Computed values

CoRhTiGe (space group R3m, No. 160)
functional: PET-OMat-S (machine-learned potential)
bulk modulus: 185 GPa

cadmium selenide (space group R3m, No. 160)
functional: Stillinger-Weber (force field)
bulk modulus: 54 GPa
observed: CdSe (wurtzite, P63mc): bulk modulus = 53.7 GPa

ZnBr3 (space group C2), on the lattice of CdBr3
functional: DFT (PBEsol)
bulk modulus: 2 GPa

RuNbLiGe (space group F-43m, No. 216), cell parameters taken from LiNbRuSi
functional: DFT (PBEsol)
bulk modulus: 212 GPa

Bi2ZrTi3P2 (space group P3m1, No. 156)
functional: PET-OMat-S (machine-learned potential)
bulk modulus: 102 GPa

Ga3Sr3Si2SbO14 (space group P321, No. 150)
functional: SevenNet-0 (machine-learned potential)
bulk modulus: 98 GPa

Pd4Ni (space group I4/mmm)
functional: PET-OMat-S (machine-learned potential)
bulk modulus: 165 GPa

PbCa2I6 (space group P-31m, No. 162)
functional: PET-OMat-S+D3(BJ) (machine-learned potential)
bulk modulus: 14 GPa

Cd3S2Te (space group P63mc)
functional: Stillinger-Weber (force field)
bulk modulus: 53 GPa

C4Cl3CoO4Ge (space group R3, No. 146)
functional: r2SCAN+D3(BJ)
bulk modulus: 9 GPa

4H-SiC (space group P63mc)
functional: HSE06 hybrid DFT
bulk modulus: 233 GPa
observed: bulk modulus = 220 GPa (4H, 300 K, adiabatic, from measured elastic constants)

Nb8Fe (space group Fmmm)
functional: GFN1-xTB (tight binding)
bulk modulus: 106 GPa

CdHg2ZnS4 (space group P3m1)
functional: AM05
bulk modulus: 61 GPa

Cu3Li (space group Pm-3m, No. 221)
functional: HSE06 hybrid DFT
bulk modulus: 84 GPa

In4BAs3Sb2 (space group Cm)
functional: MACE-MPA-0 (machine-learned potential)
bulk modulus: 51 GPa

TiCaCl6 (space group R-3, No. 148)
functional: r2SCAN meta-GGA
bulk modulus: 21 GPa

Pt5W (space group P4/mmm, No. 123)
functional: PET-OMat-S (machine-learned potential)
bulk modulus: 249 GPa

lithium hexafluorostannate (space group R3, No. 146)
functional: DFT (PBEsol)
bulk modulus: 34 GPa

Ge3P4 (space group P-43m, No. 215)
functional: DFT-LDA
bulk modulus: 62 GPa

SnOs2Zr (space group Fm-3m, No. 225)
functional: r2SCAN meta-GGA
bulk modulus: 235 GPa

CuCdGaS3 (space group Cc), P1 order with 71% unlike pairs
functional: SevenNet-0 (machine-learned potential)
bulk modulus: 62 GPa

AlIrTiBe (space group F-43m, No. 216)
functional: DFT-LDA
bulk modulus: 200 GPa

CaPtPdGe2 (space group I-4m2), on the lattice of CaCoPdGe2
functional: PET-OMat-S (machine-learned potential)
bulk modulus: 124 GPa

KPN2 (space group Fd-3m, No. 227)
functional: DFT (PBEsol)
bulk modulus: 175 GPa

LaBiSc2O6 (space group Pmn21)
functional: MACE-MPA-0 (machine-learned potential)
bulk modulus: 148 GPa

Ru2PtNiN (space group P4/mmm), at 10 GPa
functional: DFT (PBEsol)
bulk modulus: 344 GPa

rocksalt beryllia
functional: DFT-LDA
bulk modulus: 271 GPa
observed: BeO (hexagonal, P63mc): bulk modulus = 224.4 GPa (from single-crystal elastic constants)

Au4Si2TeSe5 (space group Cm, No. 8)
functional: DFT (PBEsol)
bulk modulus: 25 GPa

CuNi6Ru (space group P4/mmm, No. 123)
functional: DFT (PBEsol)
bulk modulus: 236 GPa

AlGaBSb3 (space group Cm, No. 8)
functional: SevenNet-0 (machine-learned potential)
bulk modulus: 55 GPa

Zn6S5Te (space group R3, No. 146)
functional: PET-OMat-S (machine-learned potential)
bulk modulus: 63 GPa

CrPS2 (space group C2/m)
functional: DFT (PBEsol)
remark: doubtful: it relaxed to a cell whose proportions differ from the given one's by over 8%
bulk modulus: 71 GPa